2H-AlN, Y replacing Al next to interstitial N, charge 0, spin 1/2, about Cs symmetry, nucleus: N with 4 Al at 1.85 to 1.91 Å, 2.72 Å from the atom with the most spin, mean of 2 alike
functional: r2SCAN on HSE06 geometries
¹⁴N quadrupole coupling constant e²qQ/h: -0.70 MHz
N↑ − N↓ in the atom's Voronoi cell: 0.013 electrons